Relaxed structures from a DFT study of Na on Cd's site next to interstitial H in CdTe (F-43m)

They can include metastable forms and reference structures, such as a clean host or a free molecule. Learned potentials proposed many of the starting structures, and made any amorphous part.

A periodic cell (Cd127HNaTe128), relaxed in r2SCAN:
257
Lattice="-13.1149 13.1149 13.1149 13.1149 -13.1149 13.1149 13.1149 13.1149 -13.1149" pbc="T T T"
Te 14.899 11.327 -11.328
Cd 12.988 9.768 -9.768
Te 8.199 8.2 -8.201
Te 14.751 8.195 -8.196
Te 11.439 11.507 -8.192
Cd 13.113 6.55 -6.551
Cd 6.564 6.56 -6.56
Cd 9.829 9.839 -6.554
Cd 6.542 13.113 -6.544
Te 8.206 4.923 -4.922
Te 14.756 4.915 -4.915
Te 4.935 8.219 -4.929
Te 11.477 8.2 -4.922
Te 8.197 11.482 -4.914
Te 4.907 14.754 -4.906
Cd 6.561 3.286 -3.286
Cd 13.113 3.277 -3.277
Cd 16.406 6.544 -3.276
Cd 3.309 6.591 -3.277
Cd 9.84 6.561 -3.279
Cd 6.564 9.847 -3.272
Cd 13.118 9.83 -3.276
Cd 3.271 13.111 -3.27
Cd 9.839 13.12 -3.279
Cd 6.554 16.394 -3.276
Cd 19.737 3.242 -3.244
Te 1.673 1.6 -1.6
Te 8.191 1.641 -1.64
Te 14.758 1.642 -1.641
Te 21.418 1.621 -1.619
Te 4.943 4.947 -1.65
Te 11.477 4.92 -1.639
Te 18.052 4.897 -1.649
Te 8.209 8.209 -1.639
Te 14.762 8.19 -1.642
Te 4.912 11.473 -1.632
Te 11.48 11.478 -1.643
Te 1.636 14.757 -1.635
Te 8.194 14.754 -1.638
Te 4.914 18.036 -1.638
Cd 3.258 3.31 -0.062
Cd 6.558 -0.005 0.006
Cd 13.117 0.005 -0.004
Cd 9.837 3.275 -0.005
Cd 16.401 3.278 0.001
Cd 6.571 6.575 0.002
Cd 13.118 6.559 0.001
Cd 3.266 9.826 -0.004
Cd 9.846 9.844 0.004
Cd 6.555 13.114 0.002
Cd 3.285 16.391 0.003
Cd 0.005 19.672 0.004
H 0.825 25.398 0.82
Te 8.198 -1.641 1.641
Te 14.758 -1.632 1.633
Te 21.315 -1.644 1.646
Te 11.472 1.634 1.637
Te 18.049 1.637 1.625
Te 4.924 1.678 1.608
Te 1.646 4.915 1.646
Te 8.202 4.92 1.632
Te 14.757 4.915 1.636
Te 4.915 8.198 1.637
Te 11.483 8.203 1.643
Te 1.631 11.473 1.632
Te 8.2 11.479 1.642
Te -1.635 14.757 1.637
Te 4.924 14.757 1.647
Te 1.64 18.029 1.64
Te -1.597 1.603 1.671
Cd 6.563 -3.278 3.278
Cd 13.114 -3.267 3.267
Cd 19.673 -3.275 3.274
Cd 9.838 -0.004 3.284
Cd 16.406 0.005 3.267
Cd 3.341 0.127 3.34
Cd 22.925 0.064 3.256
Cd -0.06 3.31 3.259
Cd 6.563 3.287 3.275
Cd 13.119 3.269 3.271
Cd 19.64 3.276 3.308
Cd -3.277 6.592 3.31
Cd 3.275 6.558 3.276
Cd 9.844 6.552 3.268
Cd 16.386 6.562 3.278
Cd -0.004 9.825 3.267
Cd 6.553 9.838 3.272
Cd 13.111 9.848 3.29
Cd -3.271 13.11 3.271
Cd 3.266 13.116 3.267
Cd 9.837 13.115 3.284
Cd 0.002 16.391 3.285
Cd 6.57 16.392 3.29
Cd 3.277 19.663 3.277
Te 8.194 -4.922 4.922
Te 14.755 -4.904 4.904
Te 4.913 -1.637 4.915
Te 11.472 -1.648 4.924
Te 18.032 -1.636 4.915
Te 8.193 1.637 4.914
Te 14.757 1.632 4.913
Te 21.284 1.649 4.942
Te 1.608 1.677 4.924
Te -1.65 4.946 4.944
Te 4.915 4.915 4.914
Te 11.475 4.905 4.907
Te 18.011 4.929 4.935
Te -4.93 8.22 4.937
Te 1.636 8.198 4.916
Te 8.186 8.18 4.897
Te 14.751 8.2 4.918
Te -1.632 11.473 4.913
Te 4.903 11.475 4.904
Te 11.477 11.489 4.934
Te -4.906 14.753 4.907
Te 1.647 14.757 4.925
Te 8.217 14.764 4.936
Te -1.639 18.035 4.915
Te 4.922 18.034 4.922
Cd 13.091 -6.525 6.525
Cd 13.115 6.544 6.542
Cd 9.839 9.806 6.525
Cd 6.525 13.139 6.525
Cd 6.568 -6.569 6.568
Cd 3.277 -3.279 6.565
Cd 9.837 -3.291 6.57
Cd 16.392 -3.27 6.553
Cd 0.006 -0.005 6.557
Cd 6.56 -0.001 6.56
Cd 13.115 -0.003 6.556
Cd -3.287 3.286 6.56
Cd 3.276 3.286 6.562
Cd 9.836 3.274 6.554
Cd 16.382 3.271 6.564
Cd -6.561 6.56 6.565
Cd 0.001 6.574 6.572
Cd 6.555 6.551 6.555
Cd -3.272 9.848 6.565
Cd 3.271 9.838 6.553
Cd 0.002 13.114 6.555
Cd -3.276 16.393 6.554
Cd 3.29 16.393 6.57
Te 14.814 -8.124 8.123
Te 8.121 11.415 8.124
Te 8.21 -8.208 8.208
Te 4.922 -4.923 8.195
Te 11.466 -4.935 8.216
Te 1.64 -1.641 8.199
Te 8.197 -1.641 8.197
Te 14.75 -1.642 8.2
Te -1.641 1.64 8.191
Te 4.915 1.637 8.193
Te 11.475 1.638 8.196
Te -4.923 4.923 8.206
Te 1.631 4.918 8.201
Te 8.192 4.909 8.192
Te 14.746 4.913 8.197
Te -8.201 8.2 8.2
Te -1.64 8.209 8.21
Te 4.895 8.179 8.186
Te 11.465 8.172 8.17
Te -4.914 11.483 8.198
Te 1.641 11.48 8.2
Te -8.172 14.765 8.17
Te -1.638 14.753 8.196
Te 4.936 14.764 8.217
Cd 13.349 -9.796 9.798
Cd 6.57 -3.291 9.838
Cd 13.114 -3.285 9.837
Cd 3.284 -0.004 9.838
Cd 9.836 0.001 9.837
Cd -0.006 3.274 9.835
Cd 6.554 3.275 9.836
Cd 13.109 3.279 9.84
Cd -3.28 6.561 9.84
Cd 3.266 6.55 9.844
Cd 9.829 6.554 9.828
Cd 16.388 6.554 9.83
Cd -6.554 9.84 9.829
Cd 0.004 9.844 9.846
Cd 6.523 9.804 9.838
Cd 13.052 9.859 9.809
Cd 9.793 12.885 9.795
Cd -3.279 13.12 9.841
Cd 3.285 13.115 9.837
Cd 9.873 -6.62 9.873
Te 14.722 8.194 11.44
Te -8.192 11.506 11.44
Te 11.496 -8.301 11.494
Te 8.216 -4.936 11.467
Te 14.741 -4.933 11.477
Te 4.924 -1.648 11.472
Te 11.472 -1.643 11.473
Te 1.637 1.634 11.472
Te 8.194 1.637 11.476
Te -1.639 4.919 11.477
Te 4.906 4.905 11.475
Te 11.474 4.924 11.475
Te -4.922 8.2 11.478
Te 1.642 8.203 11.484
Te 8.169 8.17 11.465
Te 11.508 11.443 11.514
Te -1.643 11.478 11.482
Te 4.933 11.488 11.477
Cd -9.773 9.773 12.993
Cd 13.106 -6.602 13.105
Cd 6.527 -6.527 13.092
Cd 3.267 -3.267 13.115
Cd 9.836 -3.285 13.115
Cd -0.005 0.005 13.115
Cd 6.554 -0.003 13.116
Cd 13.109 -0.001 13.11
Cd -3.278 3.277 13.112
Cd 3.271 3.269 13.119
Cd 9.839 3.277 13.109
Cd 6.54 6.543 13.116
Cd -6.552 6.552 13.114
Cd 0 6.559 13.117
Cd -3.277 9.83 13.119
Cd 3.29 9.848 13.111
Cd 9.805 9.854 13.055
Cd 6.604 13.125 13.102
Cd 9.8 -9.795 13.346
Te 11.477 -4.933 14.741
Te 8.195 4.912 14.746
Te 11.439 8.19 14.724
Te 8.126 -8.124 14.815
Te 4.904 -4.904 14.755
Te 1.632 -1.632 14.758
Te 8.199 -1.642 14.751
Te -1.642 1.642 14.757
Te 4.911 1.631 14.757
Te -4.916 4.916 14.756
Te 1.635 4.915 14.757
Te -8.198 8.196 14.752
Te -1.642 8.19 14.763
Te 4.917 8.199 14.751
Cd 6.552 -3.271 16.392
Cd 3.266 0.004 16.405
Cd 0 3.278 16.4
Cd 6.563 3.27 16.383
Cd -3.278 6.545 16.405
Cd 3.276 6.561 16.386
Cd 9.827 6.551 16.39
Te 4.914 -1.636 18.033
Te 1.625 1.637 18.049
Te 4.935 4.929 18.011
Te -1.649 4.898 18.05
Cd 3.309 3.276 19.639
Cd 3.274 -3.275 19.675
Cd -0.011 0.01 19.719
Cd 6.57 -0.002 19.657
Cd -3.242 3.242 19.735
Te 1.645 -1.644 21.318
Te -1.621 1.62 21.418
Cd 3.26 0.061 22.924
Na -1.297 1.296 24.929

A periodic cell (Cd127HNaTe128), relaxed in HSE06:
257
Lattice="-13.1276 13.1276 13.1276 13.1276 -13.1276 13.1276 13.1276 13.1276 -13.1276" pbc="T T T"
Cd 13.004 9.775 -9.774
Te 8.207 8.208 -8.208
Te 14.767 8.201 -8.201
Te 11.452 11.514 -8.197
Cd 6.57 6.566 -6.566
Cd 13.125 6.555 -6.556
Cd 9.837 9.848 -6.557
Te 8.214 4.928 -4.928
Te 14.771 4.92 -4.921
Te 4.938 8.224 -4.933
Te 11.488 8.208 -4.925
Te 8.203 11.493 -4.917
Te 4.91 14.769 -4.909
Cd 6.566 3.29 -3.29
Cd 13.128 3.28 -3.28
Cd 3.309 6.593 -3.28
Cd 9.849 6.566 -3.282
Cd 16.419 6.554 -3.28
Cd 13.128 9.842 -3.278
Cd 6.569 9.855 -3.275
Cd 3.274 13.123 -3.274
Cd 9.847 13.133 -3.281
Cd 6.561 16.409 -3.278
Cd 19.747 3.25 -3.25
Te 4.951 4.954 -1.651
Te 1.703 1.637 -1.637
Te 8.201 1.644 -1.643
Te 14.773 1.643 -1.643
Te 21.426 1.624 -1.623
Te 11.489 4.924 -1.641
Te 18.065 4.906 -1.65
Te 8.218 8.216 -1.642
Te 14.774 8.2 -1.644
Te 4.918 11.484 -1.634
Te 11.49 11.49 -1.643
Te 1.637 14.77 -1.637
Te 8.203 14.769 -1.638
Te 4.919 18.052 -1.639
Cd 3.271 3.318 -0.05
Cd 6.565 -0.002 0.002
Cd 13.13 0.004 -0.004
Cd 19.729 0.011 -0.01
Cd 9.846 3.28 -0.005
Cd 16.415 3.282 0
Cd 6.579 6.581 0.001
Cd 13.129 6.566 0.001
Cd 3.273 9.836 -0.003
Cd 9.854 9.853 0.004
Cd 6.562 13.127 0.002
Cd 3.286 16.406 0.002
Cd 0.002 19.69 0.002
H 0.846 -0.842 0.843
Te 8.207 -1.64 1.64
Te 14.771 -1.634 1.635
Te 21.33 -1.646 1.647
Te 11.485 1.637 1.638
Te 18.062 1.64 1.631
Te 4.93 1.675 1.614
Te 1.646 4.925 1.647
Te 8.21 4.924 1.634
Te 14.77 4.921 1.637
Te 4.922 8.206 1.639
Te 11.493 8.209 1.643
Te 1.634 11.483 1.635
Te 8.207 11.491 1.644
Te -1.637 14.77 1.638
Te 4.927 14.771 1.647
Te 1.64 18.047 1.64
Te -1.638 1.638 1.703
Te 1.802 -1.801 1.802
Cd 6.573 -3.279 3.28
Cd 13.126 -3.271 3.271
Cd 19.689 -3.28 3.28
Cd 9.849 -0.001 3.286
Cd 16.418 0.003 3.273
Cd 22.936 0.051 3.272
Cd -0.051 3.319 3.272
Cd 6.57 3.291 3.28
Cd 13.131 3.274 3.275
Cd 19.661 3.281 3.309
Cd -3.281 6.593 3.309
Cd 3.28 6.566 3.281
Cd 9.852 6.559 3.274
Cd 16.402 6.567 3.28
Cd -0.003 9.836 3.273
Cd 6.561 9.848 3.276
Cd 13.124 9.855 3.291
Cd -3.274 13.123 3.274
Cd 3.27 13.128 3.271
Cd 9.846 13.128 3.289
Cd 0.001 16.406 3.286
Cd 6.573 16.408 3.292
Cd 3.279 19.682 3.279
Cd 3.354 0.123 3.354
Te 8.202 -4.926 4.926
Te 14.769 -4.908 4.908
Te 4.927 -1.64 4.928
Te 11.483 -1.647 4.927
Te 18.048 -1.639 4.922
Te 8.202 1.639 4.92
Te 14.77 1.635 4.919
Te 1.614 1.675 4.931
Te 4.92 4.92 4.921
Te 11.485 4.909 4.912
Te 18.03 4.933 4.939
Te -4.934 8.225 4.938
Te 1.639 8.206 4.922
Te 8.195 8.19 4.904
Te 14.766 8.206 4.922
Te -1.635 11.484 4.918
Te 4.908 11.486 4.908
Te 11.488 11.497 4.935
Te -4.91 14.769 4.911
Te 1.647 14.771 4.927
Te 8.221 14.777 4.938
Te -1.639 18.053 4.919
Te 4.925 18.052 4.926
Te 21.3 1.652 4.952
Te -1.652 4.954 4.952
Cd 13.106 -6.533 6.533
Cd 13.128 6.549 6.547
Cd 9.848 9.82 6.535
Cd 6.533 13.149 6.533
Cd 6.572 -6.573 6.573
Cd 3.279 -3.279 6.574
Cd 9.847 -3.292 6.573
Cd 16.407 -3.276 6.56
Cd 0.002 -0.002 6.566
Cd 6.572 0.002 6.573
Cd 13.128 -0.003 6.562
Cd 19.673 -0.001 6.58
Cd -3.29 3.29 6.567
Cd 3.279 3.291 6.571
Cd 9.846 3.278 6.562
Cd 16.4 3.275 6.569
Cd -6.567 6.566 6.57
Cd 0.001 6.582 6.58
Cd 6.561 6.558 6.562
Cd 3.275 9.848 6.561
Cd -3.276 9.855 6.569
Cd 0.002 13.127 6.562
Cd -3.278 16.409 6.561
Cd 3.291 16.408 6.574
Te 14.824 -8.133 8.133
Te 8.133 11.433 8.134
Te 8.214 -8.215 8.215
Te 4.925 -4.926 8.203
Te 11.478 -4.938 8.221
Te 1.64 -1.64 8.208
Te 8.207 -1.644 8.208
Te 14.764 -1.644 8.207
Te -1.644 1.644 8.201
Te 4.92 1.639 8.203
Te 11.486 1.638 8.204
Te -4.928 4.928 8.214
Te 1.634 4.924 8.211
Te 8.2 4.914 8.2
Te 14.761 4.917 8.204
Te -8.208 8.207 8.208
Te -1.642 8.217 8.218
Te 4.903 8.19 8.195
Te 11.476 8.177 8.175
Te -4.918 11.494 8.204
Te 1.643 11.491 8.207
Te -8.176 14.779 8.174
Te -1.639 14.769 8.203
Te 4.938 14.777 8.222
Cd 13.331 -9.8 9.801
Cd 6.573 -3.292 9.847
Cd 13.128 -3.289 9.846
Cd 3.286 -0.001 9.849
Cd 9.847 -0.001 9.848
Cd -0.005 3.28 9.846
Cd 6.561 3.278 9.846
Cd 13.122 3.281 9.848
Cd -3.282 6.566 9.85
Cd 9.838 6.561 9.838
Cd 16.406 6.557 9.837
Cd -6.557 9.848 9.837
Cd 6.534 9.819 9.848
Cd 13.077 9.857 9.81
Cd 9.801 12.925 9.801
Cd -3.282 13.133 9.848
Cd 3.288 13.128 9.846
Cd 9.877 -6.619 9.877
Cd 3.273 6.559 9.853
Cd 0.004 9.853 9.854
Te 11.503 -8.298 11.504
Te 8.221 -4.938 11.478
Te 14.758 -4.935 11.488
Te 4.927 -1.647 11.484
Te 11.485 -1.646 11.485
Te 1.637 1.637 11.485
Te 8.204 1.638 11.487
Te -1.641 4.924 11.489
Te 4.911 4.91 11.486
Te 11.484 4.927 11.484
Te -4.925 8.208 11.489
Te 1.643 8.21 11.493
Te 8.174 8.177 11.476
Te 14.742 8.198 11.453
Te 11.491 11.426 11.491
Te -8.198 11.514 11.452
Te -1.643 11.49 11.491
Te 4.935 11.497 11.488
Na 11.918 -11.917 11.919
Cd -9.774 9.775 13.006
Cd 13.117 -6.602 13.117
Cd 6.532 -6.533 13.107
Cd 3.27 -3.271 13.127
Cd 9.845 -3.289 13.128
Cd -0.005 0.004 13.13
Cd 6.562 -0.002 13.128
Cd 13.123 -0.003 13.124
Cd -3.281 3.28 13.128
Cd 3.274 3.274 13.132
Cd 9.848 3.281 13.123
Cd 6.546 6.549 13.128
Cd -6.555 6.555 13.125
Cd 0 6.566 13.13
Cd -3.279 9.842 13.129
Cd 3.291 9.855 13.125
Cd 9.809 9.857 13.077
Cd 9.801 -9.8 13.332
Te 11.452 8.198 14.741
Te 8.133 -8.133 14.824
Te 4.907 -4.908 14.769
Te 11.488 -4.935 14.758
Te 1.634 -1.634 14.772
Te 8.207 -1.644 14.765
Te -1.643 1.643 14.773
Te 4.918 1.635 14.77
Te -4.921 4.92 14.772
Te 1.637 4.921 14.771
Te 8.203 4.917 14.761
Te -8.2 8.2 14.768
Te -1.644 8.2 14.775
Te 4.921 8.206 14.766
Cd 6.56 -3.275 16.407
Cd 3.273 0.003 16.419
Cd 0 3.282 16.416
Cd 6.569 3.275 16.4
Cd -3.281 6.554 16.42
Cd 3.279 6.567 16.403
Cd 9.837 6.557 16.406
Te 4.921 -1.639 18.049
Te 4.938 4.933 18.03
Te 1.631 1.64 18.062
Te -1.65 4.906 18.066
Cd 3.28 -3.28 19.69
Cd -0.01 0.011 19.729
Cd 6.579 -0.001 19.673
Cd -3.25 3.25 19.748
Cd 3.309 3.281 19.662
Te 1.646 -1.646 21.331
Te -1.623 1.624 21.427
Cd 3.271 0.051 22.937

A periodic cell (Cd127HNaTe128), relaxed in DD-r2SCAN (13.3% exact exchange):
257
Lattice="-13.0834 13.0834 13.0834 13.0834 -13.0834 13.0834 13.0834 13.0834 -13.0834" pbc="T T T"
Cd 12.96 9.748 -9.748
Te 8.181 8.179 -8.179
Te 14.716 8.178 -8.177
Te 11.413 11.477 -8.169
Te 8.15 14.728 -8.151
Cd 6.548 6.543 -6.543
Cd 13.083 6.536 -6.536
Cd 9.805 9.815 -6.535
Cd 6.526 13.082 -6.527
Te 8.186 4.91 -4.91
Te 14.722 4.905 -4.905
Te 4.923 8.197 -4.916
Te 11.45 8.18 -4.908
Te 8.177 11.455 -4.9
Te 4.895 14.719 -4.893
Cd 6.544 3.278 -3.277
Cd 13.084 3.27 -3.269
Cd 9.817 6.544 -3.27
Cd 16.366 6.531 -3.269
Cd 3.3 6.572 -3.267
Cd 6.548 9.822 -3.263
Cd 13.086 9.807 -3.266
Cd 3.264 13.078 -3.262
Cd 9.816 13.088 -3.269
Cd 6.539 16.354 -3.266
Cd 19.687 3.235 -3.235
Te 1.675 1.608 -1.608
Te 8.173 1.637 -1.637
Te 14.724 1.638 -1.637
Te 21.363 1.616 -1.616
Te 4.931 4.933 -1.644
Te 11.451 4.907 -1.635
Te 18.007 4.887 -1.645
Te 8.19 8.187 -1.635
Te 14.727 8.171 -1.638
Te 4.901 11.445 -1.627
Te 11.452 11.45 -1.636
Te 1.633 14.72 -1.631
Te 8.176 14.718 -1.632
Te 4.903 17.992 -1.632
Cd 3.253 3.299 -0.055
Cd 6.544 -0.003 0.004
Cd 13.086 0.005 -0.004
Cd 19.668 0.009 -0.009
Cd 9.814 3.268 -0.004
Cd 16.362 3.27 0.001
Cd 13.086 6.543 0.002
Cd 6.555 6.557 0.002
Cd 3.26 9.801 -0.002
Cd 9.821 9.819 0.005
Cd 6.54 13.082 0.003
Cd 3.276 16.35 0.003
Cd 0.003 19.624 0.004
H 0.822 -0.822 0.823
Te 8.181 -1.635 1.636
Te 14.722 -1.629 1.629
Te 21.262 -1.642 1.643
Te 11.447 1.631 1.634
Te 18.004 1.633 1.625
Te 4.913 1.67 1.607
Te 1.642 4.904 1.642
Te 8.183 4.907 1.629
Te 14.722 4.903 1.632
Te 4.904 8.177 1.634
Te 11.455 8.182 1.639
Te 1.628 11.444 1.629
Te 8.18 11.451 1.639
Te -1.631 14.72 1.634
Te 4.912 14.722 1.644
Te 1.635 17.986 1.636
Te -1.608 1.608 1.676
Te 1.779 -1.779 1.78
Cd 6.549 -3.268 3.269
Cd 13.083 -3.259 3.26
Cd 19.625 -3.269 3.27
Cd 9.817 -0.002 3.276
Cd 16.365 0.003 3.262
Cd 3.335 0.124 3.336
Cd 22.867 0.056 3.254
Cd -0.056 3.299 3.254
Cd 6.548 3.279 3.268
Cd 13.088 3.263 3.265
Cd 19.594 3.267 3.301
Cd 3.269 6.541 3.27
Cd 9.82 6.535 3.262
Cd 16.348 6.545 3.269
Cd -3.267 6.573 3.301
Cd -0.003 9.801 3.261
Cd 6.538 9.814 3.265
Cd 13.081 9.823 3.282
Cd -3.263 13.079 3.265
Cd 3.259 13.084 3.26
Cd 9.813 13.083 3.278
Cd 0.002 16.35 3.276
Cd 6.553 16.353 3.283
Cd 3.268 19.617 3.269
Te 8.174 -4.909 4.91
Te 14.719 -4.892 4.893
Te 4.906 -1.633 4.906
Te 11.445 -1.643 4.913
Te 17.989 -1.634 4.905
Te 8.175 1.633 4.904
Te 14.722 1.628 4.902
Te 1.606 1.67 4.914
Te -1.645 4.933 4.932
Te 4.904 4.902 4.905
Te 11.448 4.894 4.896
Te 17.969 4.916 4.924
Te -4.917 8.198 4.923
Te 1.633 8.177 4.905
Te 8.167 8.16 4.886
Te 14.717 8.179 4.906
Te -1.628 11.445 4.902
Te 4.891 11.447 4.892
Te 11.45 11.46 4.921
Te -4.893 14.719 4.896
Te 1.643 14.722 4.912
Te 8.196 14.728 4.924
Te -1.633 17.992 4.904
Te 4.909 17.992 4.909
Cd 13.059 -6.511 6.511
Cd 3.268 -3.268 6.55
Cd 16.352 -3.265 6.539
Cd 0.003 -0.004 6.544
Cd 6.547 0.001 6.548
Cd 13.084 -0.003 6.541
Cd -3.278 3.278 6.545
Cd 3.268 3.278 6.548
Cd 9.813 3.267 6.54
Cd 16.345 3.263 6.549
Cd -6.544 6.544 6.549
Cd 6.539 6.535 6.54
Cd 13.085 6.528 6.527
Cd -3.263 9.822 6.548
Cd 3.264 9.814 6.539
Cd 9.816 9.783 6.511
Cd -6.528 13.082 6.526
Cd 0.002 13.082 6.54
Cd 6.51 13.107 6.51
Cd -3.267 16.354 6.54
Cd 6.551 -6.551 6.551
Cd 9.814 -3.283 6.553
Cd 0.001 6.557 6.556
Cd 3.282 16.353 6.553
Te 14.777 -8.105 8.105
Te 8.104 11.389 8.105
Te 8.187 -8.188 8.188
Te 4.909 -4.909 8.175
Te 11.438 -4.924 8.197
Te 1.635 -1.636 8.181
Te 8.178 -1.638 8.178
Te 14.715 -1.639 8.181
Te -1.637 1.637 8.174
Te 4.903 1.633 8.175
Te 11.448 1.633 8.177
Te -4.911 4.91 8.187
Te 1.628 4.906 8.183
Te 8.173 4.898 8.173
Te 14.712 4.9 8.178
Te -8.179 8.179 8.181
Te -1.636 8.188 8.19
Te 4.885 8.16 8.168
Te 11.438 8.152 8.15
Te -4.901 11.455 8.177
Te 1.638 11.452 8.18
Te -8.152 14.728 8.15
Te -1.633 14.719 8.176
Te 4.923 14.728 8.197
Cd 13.306 -9.771 9.771
Cd 9.847 -6.604 9.848
Cd 6.553 -3.282 9.814
Cd 13.083 -3.278 9.814
Cd 3.276 -0.002 9.817
Cd 9.813 -0.001 9.814
Cd -0.005 3.267 9.814
Cd 6.539 3.267 9.813
Cd 13.078 3.27 9.816
Cd -3.271 6.544 9.817
Cd 3.261 6.535 9.821
Cd 9.805 6.54 9.806
Cd 16.351 6.536 9.805
Cd -6.535 9.816 9.805
Cd 0.005 9.819 9.821
Cd 6.51 9.783 9.817
Cd 13.027 9.831 9.784
Cd 9.77 12.86 9.771
Cd -3.27 13.088 9.816
Cd 3.278 13.083 9.813
Te 8.196 -4.923 11.439
Te 4.912 -1.643 11.445
Te 11.445 -1.64 11.446
Te 1.633 1.631 11.447
Te 8.176 1.633 11.449
Te 4.895 4.893 11.448
Te 11.446 4.91 11.447
Te 8.15 8.152 11.439
Te 14.69 8.17 11.414
Te -8.17 11.477 11.414
Te 11.467 -8.28 11.467
Te 14.707 -4.921 11.451
Te -1.635 4.907 11.451
Te -4.909 8.18 11.451
Te 1.638 8.182 11.456
Te 11.475 11.408 11.476
Te -1.637 11.45 11.453
Te 4.92 11.46 11.451
Na 11.81 -11.811 11.811
Cd -9.748 9.748 12.96
Cd 9.783 9.83 13.028
Cd 13.074 -6.586 13.074
Cd 6.51 -6.511 13.06
Cd 3.259 -3.259 13.083
Cd 9.813 -3.278 13.084
Cd -0.005 0.004 13.086
Cd 6.54 -0.003 13.085
Cd 13.079 -0.003 13.079
Cd -3.27 3.27 13.084
Cd 3.264 3.263 13.089
Cd 9.816 3.27 13.079
Cd -6.536 6.536 13.083
Cd 0.001 6.543 13.086
Cd 6.526 6.528 13.085
Cd -3.267 9.807 13.086
Cd 3.281 9.822 13.081
Cd 9.77 -9.771 13.307
Te 4.892 -4.892 14.72
Te 11.45 -4.921 14.707
Te 1.629 -1.629 14.723
Te 8.18 -1.638 14.715
Te -1.638 1.637 14.724
Te 4.901 1.628 14.722
Te -4.905 4.905 14.722
Te 1.632 4.903 14.722
Te 8.177 4.9 14.712
Te -8.178 8.178 14.717
Te -1.638 8.171 14.727
Te 4.905 8.179 14.717
Te 11.413 8.17 14.69
Te 8.104 -8.104 14.778
Cd 6.548 3.263 16.345
Cd 3.269 6.545 16.348
Cd 6.538 -3.264 16.352
Cd 3.261 0.003 16.366
Cd 0 3.27 16.362
Cd -3.27 6.531 16.366
Cd 9.805 6.535 16.352
Te 4.904 -1.634 17.989
Te 1.623 1.633 18.004
Te -1.646 4.887 18.007
Te 4.923 4.916 17.97
Cd 3.269 -3.269 19.625
Cd 3.3 3.267 19.595
Cd -0.01 0.009 19.669
Cd -3.236 3.236 19.687
Te 1.642 -1.642 21.263
Te -1.617 1.616 21.363
Cd 3.253 0.056 22.868
